Simulation summary

| Formula | Symmetry | System | Method | Result |
|---|---|---|---|---|
| CrCo2PdN | P4/mmm | +1.6% uniaxial strain along [001] | DFT (r2SCAN) | optical reflectivity at a wavelength of 589 nm 52.49 %; refractive index n (λ = 589 nm) 2.899; extinction coefficient κ (λ = 589 nm) 3.034; refractive index n (λ = 193 nm) 1.454; extinction coefficient κ (λ = 193 nm) 1.784 |
| Y2Pt4ZnPb3 | P-4m2 | on the lattice of Y2Pt4ZnGa3 | DFT (r2SCAN) | optical reflectivity at a wavelength of 589 nm 49.22 %; refractive index n (λ = 589 nm) 2.120; extinction coefficient κ (λ = 589 nm) 2.639; refractive index n (λ = 193 nm) 1.693; extinction coefficient κ (λ = 193 nm) 1.755 |
| Ta2Ir3Co3 | Pm, monoclinic | cell parameters taken from Mo2Ir3Co3 | DFT (PBEsol) | optical reflectivity at a wavelength of 589 nm 57.98 %; refractive index n (λ = 589 nm) 4.850; extinction coefficient κ (λ = 589 nm) 3.456; refractive index n (λ = 193 nm) 1.378; extinction coefficient κ (λ = 193 nm) 2.562 |
| Hf6Bi2P | P-62m, hexagonal | - | DFT (PBEsol) | optical reflectivity at a wavelength of 589 nm 60.03 %; extinction coefficient κ (λ = 589 nm) 3.859; refractive index n (λ = 193 nm) 1.923; extinction coefficient κ (λ = 193 nm) 2.332 |